intermetallic Y₂Ni₂Cu₃ in C2/m | r2SCAN+rVV10 | mean density of states in a window of roughly ±0.2 eV centred on E_F 0.533 states/eV per atom
niobium nickel arsenide (NbNiAs), (100)-oriented film, slab thickness of about 9 Å | r²SCAN | mean density of states in a window of roughly ±0.2 eV centred on E_F 0.636 states/eV per atom
intermetallic NbPtCu, (112̄0)-oriented film, slab thickness of about 9 Å | r²SCAN | mean density of states in a window of roughly ±0.2 eV centred on E_F 0.823 states/eV per atom
strontium palladium copper arsenide (Sr₂PdCuAs₂) in P6̄m2, (112̄0) surface, 4.2 Å thick film | PBEsol (remark: doubtful) | mean density of states in a window of roughly ±0.2 eV centred on E_F 0.889 states/eV per atom
platinum aluminum germanide (PtAl₄Ge) in P4/mmm | HISS+SOC | mean density of states in a window of roughly ±0.2 eV centred on E_F 0.161 states/eV per atom
Zr4AuAg in P4/mmm, (110) surface, 9.2 Å film | r2SCAN+rVV10+SOC | mean density of states in a window of roughly ±0.2 eV centred on E_F 1.328 states/eV per atom
(110) intermetallic LiMoOsAl surface in F4̄3m, 6.4 Å thick film | vdW-DF-cx | mean density of states in a window of roughly ±0.2 eV centred on E_F 0.910 states/eV per atom
Ti4ZnGeC2 in P-6m2, (11-20) surface, 4.6 Å film | LDA | mean density of states in a window of roughly ±0.2 eV centred on E_F 0.650 states/eV per atom
Cu₂Ca₃O₄Br₂ in I4/mmm, atomically thin sheet, layer count 2 | HSE06+D3(BJ) | mean density of states in a window of roughly ±0.2 eV centred on E_F 0.110 states/eV per atom
(101) intermetallic Mg₂Pd₃Zn surface in P4/mmm, 11.4 Å thick film | v2-sregTM (remark: doubtful) | mean density of states in a window of roughly ±0.2 eV centred on E_F 0.345 states/eV per atom
intermetallic VMo, (001)-oriented film, approximately 12 Å thick, {100} in cubic notation, with tungsten replacing the outermost molybdenum | SOGGA | mean density of states in a window of roughly ±0.2 eV centred on E_F 1.254 states/eV per atom
(100) intermetallic CaLa₂Pd surface in Pnma, 11.1 Å thick film | r²SCAN | mean density of states in a window of roughly ±0.2 eV centred on E_F 1.187 states/eV per atom